Computed values

Task: estimate the PET-OMAD-S (machine-learned potential) result for In3Ga5Al2Sb10 (Pm).
Answer: v_L (polycrystal) 3.826 km s⁻¹, transverse acoustic velocity v_T in polycrystalline form 2.117 km s⁻¹ and θ_D from elastic constants 225.0 K

Q: What does revPBE give for Cu3AgCl4 (P-43m)?
A: The v_L (polycrystal) is 3.416 km s⁻¹, the transverse acoustic velocity v_T in polycrystalline form is 0.993 km s⁻¹ and the θ_D from elastic constants is 119.0 K.

Experiment gives AlSb (F-43m) a longitudinal speed of sound of 4.85 km/s (298 K), a transverse speed of sound of 2.84 km/s and a Debye temperature of 292 K.
Task: estimate the GGA-PBE result for B3 AlSb.
Answer: v_L (polycrystal) 4.646 km s⁻¹, transverse acoustic velocity v_T in polycrystalline form 2.659 km s⁻¹ and θ_D from elastic constants 282.2 K

As measured, GaP (F-43m) has a longitudinal speed of sound of 6.32 km/s (298 K), a transverse speed of sound of 3.75 km/s and a Debye temperature of 446 K (sphalerite).
Task: estimate the GFN1-xTB (tight binding) result for zinc-blende GaP (F-43m).
Answer: v_L (polycrystal) 5.696 km s⁻¹, transverse acoustic velocity v_T in polycrystalline form 3.217 km s⁻¹ and θ_D from elastic constants 377.1 K

Q: What does GGA-PBEsol give for InB2AlP4 (Amm2)?
A: The v_L (polycrystal) is 7.321 km s⁻¹, the transverse acoustic velocity v_T in polycrystalline form is 4.204 km s⁻¹ and the θ_D from elastic constants is 545.0 K.

When AlP (F-43m) is measured, the Debye temperature is 687 K (300 K).
Task: estimate the PBE+D4 result for zinc-blende AlP.
Answer: v_L (polycrystal) 8.009 km s⁻¹, transverse acoustic velocity v_T in polycrystalline form 4.466 km s⁻¹ and θ_D from elastic constants 543.3 K

Q: What does LDA give for Li4Zn4AsP3 (P-43m)?
A: The v_L (polycrystal) is 5.978 km s⁻¹, the transverse acoustic velocity v_T in polycrystalline form is 3.617 km s⁻¹ and the θ_D from elastic constants is 480.9 K.

As measured, GaSb (F-43m) has a longitudinal speed of sound of 4.26 km/s (298 K), a transverse speed of sound of 2.52 km/s and a Debye temperature of 266 K (zincblende, 300 K).
Task: estimate the GGA-PBE result for zinc-blende GaSb (F-43m) (remark: doubtful).
Answer: v_L (polycrystal) 3.661 km s⁻¹, transverse acoustic velocity v_T in polycrystalline form 1.874 km s⁻¹ and θ_D from elastic constants 201.2 K

Task: estimate the PET-OMAD-S (machine-learned potential) result for InGa2Al3As3P3 (P1).
Answer: v_L (polycrystal) 5.417 km s⁻¹, transverse acoustic velocity v_T in polycrystalline form 2.992 km s⁻¹ and θ_D from elastic constants 352.4 K

Task: estimate the GGA-PBE result for La2MgIn9 (P-3m1).
Answer: v_L (polycrystal) 3.352 km s⁻¹, transverse acoustic velocity v_T in polycrystalline form 1.860 km s⁻¹ and θ_D from elastic constants 205.6 K

Measurements on HgTe (F-43m) find a longitudinal speed of sound of 2.76 km/s (298 K) and a Debye temperature of 147.5 K (calorimetric, limit T to 0 K).
Task: estimate the PET-MAD-S 1.6 (machine-learned potential) result for zinc-blende HgTe.
Answer: v_L (polycrystal) 2.548 km s⁻¹, transverse acoustic velocity v_T in polycrystalline form 1.075 km s⁻¹ and θ_D from elastic constants 110.0 K

Task: estimate the GGA-PBEsol result for Sc3In2Ga3BAl3N12 (P3).
Answer: v_L (polycrystal) 7.438 km s⁻¹, transverse acoustic velocity v_T in polycrystalline form 3.828 km s⁻¹ and θ_D from elastic constants 560.0 K